Calculated properties

Compound & Space group & Theory & Result \\
\hline
ScMg4Zr2 & I4/mmm & r2SCAN & per-atom electron population of the occupied Sc(3d) states 2.2; occupied Sc 3d band center relative to the Fermi level -0.92 eV; per-atom electron population of the occupied Zr(4d) states 3.2; occupied Zr 4d band center relative to the Fermi level -1.47 eV \\
Cu$_{2}$SF & No. 74 & r2SCAN & ρ × λ (worst axis) 56.0 ×10⁻¹⁶ Ω m² \\